Calculated properties

| compound | symmetry | theory | result |
|---|---|---|---|
| MgLaPt₄Al₂ | R3̄m | DFT-r2SCAN | density of states within about 0.2 eV of the Fermi level 0.355 states/eV per atom |
| Fe2ZnAl | I-4m2 | r²SCAN+rVV10 | density of states within about 0.2 eV of the Fermi level 0.530 states/eV per atom; mean Fermi velocity 4.487 10⁵ m/s; spin polarisation near the Fermi level -49.10 %; largest spin moment on one atom 2.666 μB |
| PdNi₂P | Cmcm | MVS | density of states within about 0.2 eV of the Fermi level 0.439 states/eV per atom |
| PdAuAg | C2 | DFT-HSE06 | density of states within about 0.2 eV of the Fermi level 0.234 states/eV per atom |